DFT results

Compound  Space group  System  Functional  Remark  Result
VMoNi4 intermetallic  Pmmn  -  hybrid DFT (HSE06)  -  density of states within about 0.4 eV of the Fermi level 0.518 states/eV per atom
Sc6Cu2Ga3Sn intermetallic  I4mm  -  hybrid DFT (HSE06)  -  density of states within about 0.4 eV of the Fermi level 0.477 states/eV per atom
NbAu intermetallic  Pnma  -  OFR2  -  density of states within about 0.4 eV of the Fermi level 0.808 states/eV per atom
ordered Hf0.75Ti0.25Se2  R-3m  at 6 GPa  DFT (LDA)  -  density of states within about 0.4 eV of the Fermi level 0.218 states/eV per atom
La6SbBi5  C2/m  +0.75% uniaxial strain along [100]  DFT (PBEsol)  -  density of states within about 0.4 eV of the Fermi level 0.213 states/eV per atom; energy relative to the unstrained cell 0.322 meV/atom; uniaxial stress, positive in tension 0.409 GPa
gold chromium telluride (AuCrTe2)  Cm  -  DFT (PBEsol)  not the ground state  density of states within about 0.4 eV of the Fermi level 0.374 states/eV per atom; largest spin moment on one atom 2.747 μB
TiNb3Pd12 intermetallic  P-3m1  on the lattice of Zr3TiPd12  hybrid DFT (HSE06)  -  density of states within about 0.4 eV of the Fermi level 0.669 states/eV per atom
MgNi8  I4/mmm  no spin  DFT (PBEsol)  -  density of states within about 0.4 eV of the Fermi level 2.025 states/eV per atom; energy relative to the ferromagnetic start 20.26 meV per Ni atom
Cu4PbSiS4Se2  Cm  -3.6% biaxial strain in the (001) plane  LDA (VWN)  -  density of states within about 0.4 eV of the Fermi level 0.336 states/eV per atom
PtNi3Si4  Cmc21  -  SCAN  -  density of states within about 0.4 eV of the Fermi level 0.275 states/eV per atom
ScInSeTe2  R-3m  R-3m order with 0% unlike pairs  GAM  -  density of states within about 0.4 eV of the Fermi level 0.226 states/eV per atom
niobium arsenide (NbAs)  Cmcm  -  HISS  -  density of states within about 0.4 eV of the Fermi level 0.338 states/eV per atom